DFT results

Calculations on the aqueous conversion of [Sn(C5H7O2)(OH)(H2O)] (distorted seesaw, singlet, ligand bound by 2 carbonyl O) to [Sn(C5H7O2)(OH)] (trigonal pyramidal, singlet, ligand bound by 2 carbonyl O) (balanced by liquid water; ligand, in any protonation state: acetylacetonate) with PBE0-D3(BJ)/SMD//B3LYP-D4 with no outer waters (remark: not checked against measurements) yield a ΔG⦵ at 25 °C of -10.9 kJ/mol. With PBE0-D3(BJ)/SMD//B3LYP-D4 with no outer waters, we obtain for the aqueous conversion of [Ca(C6H5O2)(H2O)5]⁺ (pentagonal bipyramidal, singlet, ligand bound by 1 phenolic O and 1 phenolic OH, protonated at coordinated phenolic O) to [Ca(C6H5O2)(H2O)6]⁺ (dodecahedral, singlet, ligand bound by 1 phenolic O and 1 phenolic OH, protonated at coordinated phenolic O) (balanced by liquid water; ligand, in any protonation state: catecholate) (remark: not checked against measurements) a ΔG⦵ at 25 °C of 6.7 kJ/mol. With r2SCAN-D4/SMD//B3LYP-D4 with no outer waters, we obtain for the aqueous conversion of [Co(C2H3O2)3(H2O)3]⁻ (octahedral, quartet, ligand bound by 3 carboxyl O) to [Co(C2H3O2)3(H2O)]⁻ (octahedral, quartet, ligand bound by 5 carboxyl O) (balanced by liquid water; ligand, in any protonation state: acetate) (remark: not checked against measurements) a ΔG⦵ at 25 °C of -7.8 kJ/mol. With r2SCAN-D4/SMD//B3LYP-D4 with no outer waters, we obtain for the aqueous conversion of [Zr(C3H3O4)(OH)(H2O)4]²⁺ (pentagonal bipyramidal, singlet, ligand bound by 2 carboxyl O, protonated at carboxyl O) to [Zr(C3H3O4)(OH)(H2O)5]²⁺ (capped octahedral, singlet, ligand bound by 1 carboxyl O, protonated at carboxyl O) (balanced by liquid water; ligand, in any protonation state: malonate) (remark: not checked against measurements) a ΔG⦵ at 25 °C of 7.8 kJ/mol.